{"compound": "AlVZr", "space_group": "Amm2, #38", "method": "r2SCAN", "Zr 4d orbital occupancy per atom": 3.1, "band center ε_4d − EF of occupied Zr states [eV]": -1.47, "V 3d orbital occupancy per atom": 3.9, "band center ε_3d − EF of occupied V states [eV]": -1.31, "Al 3p orbital occupancy per atom": 2.5, "band center ε_3p − EF of occupied Al states [eV]": -2.74}
{"compound": "CoTe", "space_group": "P6₃/mmc, #194", "method": "r2SCAN", "Co 3d orbital occupancy per atom": 7.9, "band center ε_3d − EF of occupied Co states [eV]": -2.06, "Te 5s orbital occupancy per atom": 1.8, "band center ε_5s − EF of occupied Te states [eV]": -12.31, "Te 5p orbital occupancy per atom": 4.4, "band center ε_5p − EF of occupied Te states [eV]": -4.24}
{"compound": "YNi2Ga3", "space_group": "P6/mmm", "method": "r2SCAN", "Ga 4p orbital occupancy per atom": 2.4, "band center ε_4p − EF of occupied Ga states [eV]": -3.83}
{"compound": "T2 phase W₅SiB₂", "method": "r2SCAN", "W 5d orbital occupancy per atom": 5.0, "band center ε_5d − EF of occupied W states [eV]": -3.86, "Si 3p orbital occupancy per atom": 2.9, "band center ε_3p − EF of occupied Si states [eV]": -5.22, "B 2p orbital occupancy per atom": 2.6, "band center ε_2p − EF of occupied B states [eV]": -5.14}